Calculated properties

Formula & System & Method & Remark & Result \\
\hline
Cl-terminated Si(100)-(2×1) (initially one Cl per dimer atom) with 0.8 Cl atoms per nm² replaced by F & recoil ejection of SiF from the surface, individual trajectory after a 8.288 eV surface-normal kick toward the vacuum on SiF as a whole, linked to the slab by 3 Si–Si bonds, its Si located 1.95 Å below the uppermost atom, 1.18 nm² cell at 0 K & r2SCAN molecular dynamics & - & magnetic moment within the SiF's atomic spheres (at 105.31 fs) 0.22 μB; magnetic moment within the SiF's atomic spheres (at 128.18 fs) 0.22 μB \\
single aluminum adatom at the B-type step edge, with its triangular microfacet, on osmium (0001) & - & PBEsol & the same calculation in r2SCAN+rVV10 missed its lab check on metal adatoms & adsorption energy at the step's foot, from the free atom (negative if bound) -5.224 eV \\